Computed values

Cu [Fm-3m], substitutional Fe impurity (FeCu) | RPBE | local magnetic moment of the Fe defect atom along the cell's: 2.81 μB